DFT results

Q: What does LDA give for MnAl (Pm-3m) (spins up-up-down-down)?
A: The volume is 12 Å³ per atom.

Task: estimate the HSE06 result for V2NbCo3 (P4/mmm) (remark: doubtful: it relaxed to a cell whose proportions differ from the given one's by over 8%).
Answer: volume 13 Å³ per atom